{"formula": "wurtzite Al0.67Sc0.33N with Ga on 8.33% of the cation sites", "case": "(0001) film at +3% biaxial strain, one quasi-random Al28Sc16Ga4N48 cell, single domain", "xc": "DFT-PBEsol", "remark": "the same calculation in r2SCAN+rVV10 missed its lab check", "piezoelectric constant d33,f of a clamped film (along its normal) [pm/V]": 32.67}
{"formula": "amorphous In2O3", "case": "O atom (bonded to 4 In; 3.89 Å from the defect) at an O vacancy holding two H (charge +2; as one H on metal and a hydroxyl; the missing O was bonded to 4 In; nearest metals In at 2.1 Å, In at 2.5 Å, In at 2.8 Å, In at 2.9 Å and In at 3.5 Å)", "xc": "DFT-r2SCAN", "remark": "such values missed their lab check; a learned potential made the glass", "quadrupole coupling C_Q of ¹⁷O [MHz]": 3.54, "field-gradient asymmetry η": 0.60}